DFT results

compound  symmetry  system  method  remark  result
wurtzite AlN  P63mc  P on Al's site, neutral  DFT (PBEsol)  -  on-site force constant of P (softest direction) 17.5 eV/Å²; on-site force constant of P (intermediate direction) 17.5 eV/Å²; on-site force constant of P (stiffest direction) 23.8 eV/Å²
H-transfer step from adsorbed AlHCl2 to the W(110) surface, AlHCl2* → AlCl2* + H*  -  -  r²SCAN+rVV10//rev-vdW-DF2  the same calculation in rev-vdW-DF2 missed its lab check; the top lies below the separated reactants or products  activation barrier from the adsorbed reactant 0.09 eV; energy of the transition state relative to the gas-phase reactant -3.29 eV
the gas-phase dissociation SiMe2(nBu) → SiMe(nBu) + CH3  -  -  PBE0-D3(BJ)//ωB97X-D3(BJ)  not checked against measurements  bond dissociation energy at 0 K 2.84 eV
bcc Ta(110) / bcc Mo(110) junction  -  listed from the bottom up, strained by up to 2.4%, close-packed rows parallel  DFT (PBEsol)  the same calculation in r2SCAN missed its lab check; an idealized interface  work of adhesion (between the lower Ta and the upper Mo) 6.17 J/m²
gaseous TiClBr  -  name: bromochlorotitanium  r²SCAN-D4//ωB97X-D3(BJ)  -  vertical ionization energy 8.21 eV
gas-phase reaction Al(C2H5)2(hfac) → AlH(C2H5)(hfac) + C2H4  -  hfac: hexafluoroacetylacetonate  transition-state theory on r²SCAN-D4//PBE0-D3(BJ) with Lindemann falloff  the same calculation in ωB97M-V missed its lab check on main-group rates  log10 of the rate constant in s⁻¹ (300 °C, in 100 Pa of N2) -5.0
gaseous FeCp(NH2)  -  name: amido(cyclopentadienyl)iron  ωB97X-D3(BJ)  -  zero-point energy 2.929 eV
OH/NH-terminated β-Si3N4(0001) (6.0/6.0 per nm²) after swapping 2.0 OH per nm² for F  -  1.50 nm² cell  HSE06//r²SCAN+rVV10  the starting surface has a lower form  highest occupied level of the slab's upper half (relative to vacuum) -7.24 eV; lowest unoccupied level of the slab's upper half (relative to vacuum) -1.13 eV
near-interfacial V_O in model 2 of an amorphous SiO2/InGaZnO4 bilayer, both layers amorphous  -  1.3 Å into the amorphous InGaZnO4 from interface 2, total charge 0, reaction: the O vacancy + H2 → 2 H on its cations  DFT (r2SCAN)  one path at one site in one model; an end point may not be fully relaxed; more than one step, with one saddle converged; not checked against measurements  energy of the transition state relative to the neutral site alone and H2 in the gas 1.63 eV
N adatom layer on the (0001) face of cobalt  -  0.85 nm² cell  rev-vdW-DF2  not checked against measurements  mean formation energy per adsorbate (14.1 per nm², against N2(g)) 0.20 eV; mean formation energy per adsorbate (15.3 per nm², against N2(g)) 0.36 eV; mean formation energy per adsorbate (16.5 per nm², against N2(g)) 0.50 eV
Al0.67Sc0.33N in the NaCl (B1) structure with 6.25% silicon on the metal sites and compensating metal vacancies on 2.08% of them  -  stress-free, one quasi-random Al28Sc16Si3N48 cell  HSE06 on r²SCAN+rVV10 geometries  not checked against measurements  highest filled level relative to the wurtzite phase's (aligned at the anions) 0.24 eV; lowest empty level relative to the wurtzite phase's (aligned at the anions) -0.92 eV
Ru  No. 194  in compression along [10-10], other stresses relaxed  DFT (r2SCAN)  -  distance between the Ru-Ru neighbours that the load stretches most (at 10% compressive strain) 2.838 Å